Simulation summary

DFT (PBEsol) run on BiSbTe₃, nanosheet, +2% uniaxial strain along a shortest lattice vector finished: hole effective mass (harmonic mean over directions) = 0.428 m₀, energy difference ΔE with respect to the unstrained lattice = 2.025 meV/atom, uniaxial stress as force per unit width (positive for tension) = 1.076 N/m
DFT (r2SCAN) run on B₂Al₅As₄P₃ in R3m, No. 160 finished: hole effective mass (harmonic mean over directions) = 0.353 m₀
LAK run on LaSnSbO₆ in P-31c, No. 163 (remark: doubtful) finished: hole effective mass (harmonic mean over directions) = 2.821 m₀
DFT (r2SCAN) run on Fr2NiH4 in I4/mmm (remark: doubtful) finished: hole effective mass (harmonic mean over directions) = 7.236 m₀